Compound & System & Method & Remark & Result \\
\hline
bare monoclinic-phase HfO2 (-111) substrate & N atom (in C6H18N3Sn; bonded to 2 C and Sn, and to Hf of the surface; one of 2 alike) of the adsorbed product of the step Sn(NMe2)4 → Sn(NMe2)3* + NMe2*, adsorbed at an areal density of 0.76/nm² & r²SCAN ΔSCF on r²SCAN+rVV10 geometries & not checked against measurements; the product may have lower forms & N 1s binding energy shift with respect to N bound to 2 C and one Sn in gas-phase TDMASn 0.64 eV; N 1s XPS binding energy shift due to initial-state effects, relative to N attached to 2 C and Sn in tetrakis(dimethylamino)tin (TDMASn) vapor 1.90 eV; screening contribution to the N 1s binding-energy shift relative to N bonded to 2 C and Sn in tetrakis(dimethylamido)tin vapour -1.26 eV \\
pristine Ru(0001) & band of the skeletal bend at C bonded to O, two Ru and W (mixed with the skeletal bend at C bonded to O and W; skeletal bend at W bonded to five C and four Ru; the highest in wavenumber of 3 such; one mode per cell) at the reacting site before the step W(CO)5* → W(CO)4* + CO* (earlier: W(CO)6 dissociates at its bond to CO), slab model with a cell area of 1.0 nm² & rev-vdW-DF2 & not checked against measurements & infrared intensity I⊥ (per cell, field perpendicular to the surface plane) 19 km/mol \\